First-principles data

1. Sc₂Y₂Si₂N (space group I4/mmm): BEEF-vdW cell volume per atom 19.7 Å^3/atom